Y3Ti3Al2C2 [P4mm, no. 99] (+4.5% (100) biaxial strain, out-of-plane dimension fixed) was studied in PBE, where its mean density of states in a window of roughly ±0.2 eV centred on EF equals 0.820 states/eV per atom, its energy relative to the unstrained structure equals 49.11 meV atom⁻¹ and its mean in-plane stress (negative in compression) equals 8.135 GPa.

Si4C3Ge [Amm2, no. 38] was studied in rev-vdW-DF2, where its E_form equals 0.2 eV atom⁻¹.